Simulation summary

Si8Te7S (R3m, No. 160) was studied in r²SCAN+rVV10, where its Λ_50 at 300 K (phonon BTE, r2SCAN) equals 27.9 nm and its r2SCAN BTE 4ph share of heat-carrying phonon scattering at T = 300 K equals 5.8 %.
Within r2SCAN, CaFeO2 (P-42_1m, No. 113) is found to have a Λ_50 at 300 K (phonon BTE, r2SCAN) of 19.0 nm and a r2SCAN BTE 4ph share of heat-carrying phonon scattering at T = 300 K of 8.0 %.
Within r2SCAN, Rh3Ge5 (P2_1/c, No. 14) is found to have a Λ_50 at 300 K (phonon BTE, r2SCAN) of 25.5 nm and a r2SCAN BTE 4ph share of heat-carrying phonon scattering at T = 300 K of 6.7 %.
Mn3GaVSe8 (R3m, No. 160) was studied in r2SCAN, where its Λ_50 at 300 K (phonon BTE, r2SCAN) equals 49.6 nm and its r2SCAN BTE 4ph share of heat-carrying phonon scattering at T = 300 K equals 4.6 %.